Computed values

| Compound | Symmetry | Theory | Width of hyperbolic range [eV] | Mean interband ε2 from 800 to 2500 nm |
|---|---|---|---|---|
| La5ScSe6 | C2/m | r²SCAN+rVV10 | 0.00 | 5.7 |
| Sc6BS5 | C2/m | r2SCAN | 0.00 | 6.0 |
| Ca2CuZn intermetallic | Amm2 | r2SCAN | 0.00 | 29 |
| La3W2N6 | I4/mmm | r2SCAN | 0.00 | 15 |
| Mg3Au2Ga intermetallic | Immm | r2SCAN | 0.00 | 37 |
| magnesium rhodium phosphide (Mg5Rh6P) | Immm | r2SCAN | 0.00 | 28 |
| Zn3In3Ga8 intermetallic | Immm | r2SCAN | 0.00 | 110 |
| CaIn2Bi3 intermetallic | C2/c | r²SCAN+rVV10 | 0.00 | 75 |
| Y2NiPd intermetallic | P21/m | r2SCAN | 0.00 | 34 |
| SrAg6Zn6 | Immm | r2SCAN | 0.00 | 51 |
| Mg6AuGa2 intermetallic | Immm | r2SCAN | 0.00 | 50 |
| Ti5ON4 | Immm | r2SCAN | 0.00 | 14 |